DFT results

Q: What does r2SCAN meta-GGA give for a (11-20)-oriented hexagonal Pt₃B surface [P6₃22, hexagonal]?
A: The surface energy is 1.44 J/m².

Task: estimate the r2SCAN with spin-orbit coupling result for Cu16Cd7PdSi8Te8S24 [Cm].
Answer: r²SCAN spin-splitting energy ΔE at the VBM 7 meV, CBM spin splitting (r2SCAN) 0.000 meV, linear spin-splitting coefficient at the conduction band minimum (r2SCAN) 0.10 eV Å, relative weight of the Rashba component in the r2SCAN conduction-band-edge spin texture 16 % and fraction of the CBM spin texture along a single axis (r2SCAN) 75 %